{"compound": "VWRh10", "space_group": "#44", "method": "DFT-PBEsol", "formation energy [eV atom⁻¹]": -0.2}
{"compound": "CaZrSiGeO7", "space_group": "#1", "system": "-1.6% isotropic strain within the (001) plane", "method": "HSEsol", "calculated smallest direct gap [eV]": 6.424}
{"compound": "Ba2AgAl", "space_group": "#160", "method": "DFT-PBEsol", "electronic DOS in a window of about ±0.2 eV centered on the Fermi energy [states/eV per atom]": 0.790, "average electron speed at the Fermi level [10⁵ m/s]": 2.673, "arithmetic mean of the Voigt and Reuss shear moduli [GPa]": 6.37, "isotropic Young's modulus in the Voigt–Reuss–Hill (VRH) scheme [GPa]": 16.48, "single-crystal elastic constant C11 [GPa]": 37.27, "single-crystal elastic constant C12 [GPa]": 12.94}
{"compound": "Cr4AlGa", "space_group": "Cmmm", "method": "DFT-r2SCAN", "R(589 nm) [%]": 56.05, "refractive index at a wavelength of 589 nm": 4.672, "absorption index k at 589 nm": 3.218, "refractive index at a wavelength of 193 nm": 1.907, "absorption index k at 193 nm": 1.964}
{"compound": "Fe5Al4Si", "space_group": "#123", "method": "DFT-HSE06", "electronic DOS in a window of about ±0.2 eV centered on the Fermi energy [states/eV per atom]": 0.157, "spin polarization P close to the Fermi level [%]": -19.08, "maximum local spin moment [μB]": 1.336}
{"compound": "IrAlF6", "space_group": "#148", "method": "vdW-DF3-opt1", "calculated smallest direct gap [eV]": 2.252}
{"compound": "C5As4", "space_group": "R3c", "method": "r²SCAN+D4", "calculated VBM–CBM gap [eV]": 2.1}
{"compound": "Zr2VS4Se2", "space_group": "#156", "method": "HSE06+D3(BJ)", "remark": "doubtful: it includes the strain energy of another functional's geometry", "formation energy [eV atom⁻¹]": -1.3}
{"compound": "HgRhSi2", "space_group": "#129", "method": "v2-sregTM", "electronic DOS in a window of about ±0.2 eV centered on the Fermi energy [states/eV per atom]": 0.296}
{"compound": "C2P4O4Se3", "space_group": "#15", "method": "rVV10", "remark": "without LO-TO splitting", "ω_max(Γ) [cm-1]": 1426}
{"compound": "Ca3Al3Sn2NbO14", "space_group": "#150", "method": "DFT-HSE06", "formation energy [eV atom⁻¹]": -2.7}
{"compound": "YbZn2P2", "space_group": "P-3m1", "method": "MACE-MPA-0 (machine-learned potential)", "arithmetic mean of the Voigt and Reuss shear moduli [GPa]": 43.06, "isotropic Young's modulus in the Voigt–Reuss–Hill (VRH) scheme [GPa]": 109.2, "single-crystal elastic constant C11 [GPa]": 147.6, "single-crystal elastic constant C12 [GPa]": 53.77, "single-crystal elastic constant C13 [GPa]": 41.07, "single-crystal elastic constant C33 [GPa]": 140.5}
{"compound": "ScGe3BiTe6", "space_group": "#160", "method": "DFT (LDA)", "formation energy [eV atom⁻¹]": -0.4}
{"compound": "Ta3Mo4", "space_group": "#139", "method": "DFT-PBEsol", "remark": "without LO-TO splitting", "ω_max(Γ) [cm-1]": 272}
{"compound": "Ta5Mo3", "space_group": "P4/mmm", "method": "PET-OMat-S (machine-learned potential)", "arithmetic mean of the Voigt and Reuss shear moduli [GPa]": 55.82, "isotropic Young's modulus in the Voigt–Reuss–Hill (VRH) scheme [GPa]": 154.0, "single-crystal elastic constant C11 [GPa]": 326.4, "single-crystal elastic constant C12 [GPa]": 154.7, "single-crystal elastic constant C13 [GPa]": 156.8, "single-crystal elastic constant C33 [GPa]": 321.8}
{"compound": "SiC", "space_group": "#156", "system": "+2% equibiaxial strain in (11-20), other strain components zero", "method": "GFN1-xTB (tight binding)", "me* [mₑ]": 0.62, "lab value": "unstrained SiC (phase not stated): electron mass 0.6 m_e (mean value)"}
{"compound": "Tl2TeCl4I2", "space_group": "#87", "method": "DFT-r2SCAN", "elastic-constant Debye temperature TD [K]": 115.8}
{"compound": "TeSe3O", "space_group": "#1", "system": "+3% isotropic strain within the (001) plane", "method": "TASK", "directionally averaged hole effective mass (harmonic mean) [mₑ]": 0.826}
{"compound": "CaMg5Se6", "space_group": "#12", "system": "+0.8% isotropic strain within the (100) plane", "method": "DFT-PBEsol", "volume [Å^3/atom]": 21}
{"compound": "MgCd3Po4", "space_group": "P-43m", "method": "DFT-HSE06", "density [g/cm^3]": 6.521, "average nearest-neighbor distance ⟨dNN⟩ [Å]": 2.900, "lattice constant a [Å]": 6.731, "average nearest-neighbor distance at the 4-coordinate Cd site [Å]": 2.924}
{"compound": "FeZn6", "space_group": "#225", "system": "+2% isotropic strain within the (111) plane", "method": "DFT-PBEsol", "mean in-plane stress σ∥ (positive = tensile) [GPa]": 4.028}
{"compound": "PbInAsSe", "space_group": "#160", "method": "SevenNet-0 (machine-learned potential)", "remark": "doubtful: the cell is unstable against strain in DFT", "bulk modulus B0 [GPa]": 31}
{"compound": "Fe2PdPtTe8", "space_group": "C2/m", "system": "-1% biaxial strain in the (001) plane", "method": "v2-sregTM", "total magnetic moment per atom [μ_B/atom]": 0.2}
{"compound": "BaRh2Sn", "space_group": "#59", "method": "r²SCAN+D3(BJ)+SOC", "volume [Å^3/atom]": 24}
{"compound": "CsVN2", "space_group": "#227", "system": "+1% [110] uniaxial strain", "method": "DFT-HSE06", "volume [Å^3/atom]": 18}
{"compound": "Sr3Cd2P4", "space_group": "C2/m", "method": "DFT-r2SCAN", "remark": "without LO-TO splitting", "ω_max(Γ) [cm-1]": 400}
{"compound": "AgAlGeS4", "space_group": "#82", "system": "-2% [001] uniaxial strain", "method": "DFT-PBEsol", "directionally averaged hole effective mass (harmonic mean) [mₑ]": 1.147, "median optical transition energy [eV]": 5.516, "E_strained − E_unstrained [meV per atom]": 0.679, "uniaxial normal stress (compression negative) [GPa]": -0.470}
{"compound": "V5ZnC2", "space_group": "Immm", "method": "DFT-PBEsol", "volume [Å^3/atom]": 11}
{"compound": "ScPt5Sb", "space_group": "P4/mmm", "system": "at 4.5 GPa", "method": "DFT-PBEsol", "volume [Å^3/atom]": 17}
{"compound": "Sn2As2Se5", "space_group": "#164", "system": "P-3m1 atomic arrangement with 29% mixed pairs", "method": "ωB97X", "calculated VBM–CBM gap [eV]": 3.4}
{"compound": "Co5Pd", "space_group": "#123", "system": "+1.5% isotropic strain within the (110) plane", "method": "DFT-PBEsol", "electronic DOS in a window of about ±0.2 eV centered on the Fermi energy [states/eV per atom]": 1.141, "spin polarization P close to the Fermi level [%]": -73.23, "maximum local spin moment [μB]": 1.710, "mean in-plane stress σ∥ (positive = tensile) [GPa]": 3.773}
{"compound": "CoNi2Cu3Al6", "space_group": "Pm", "method": "PET-OMat-S (machine-learned potential)", "arithmetic mean of the Voigt and Reuss shear moduli [GPa]": 58.77, "isotropic Young's modulus in the Voigt–Reuss–Hill (VRH) scheme [GPa]": 154.5, "Poisson's ratio (Hill)": 0.315, "vL (polycrystal) [km/s]": 6.093, "vt (polycrystal) [km/s]": 3.170, "elastic-constant Debye temperature TD [K]": 454.9}